| crystal | theory | work of separation (WoS) [J m-2] | minimum interfacial distance [Å] | interfacial dipole energy [eV] |
|---|---|---|---|---|
| cubic KCl (100) on cubic GaAs (110) | r2SCAN+rVV10 | 0.213 | 2.43 | -0.991 |